PBEsol+U gives Ni substituting for Ge in kesterite Cu2ZnGeS4 [I-4] (1 in 5) a net spin magnetisation per cell of 2 μB and a maximum site-projected spin moment of 1.342 μB.
r2SCAN+D3(BJ)-ATM gives a sheet of InGaS2Se [Cmc21] (3 layers) a calculated min. direct gap of 2.229 eV.
PBEsol gives the (1 1 0) face of tetragonal Be1 H2 [I-42d] (5.6 Å film) an IP of 7.2 eV.
DD-RSH-CAM gives a neutral missing F atom (V_F) (site 1 of 2) in tetragonal F6 Li2 Sn1 [P4₂/mnm] (36-atom cell) a calculated energy gap between occupied and unoccupied states of 4.991 eV, a net spin magnetisation per cell of 1 μB and a maximum site-projected spin moment of 0.466 μB.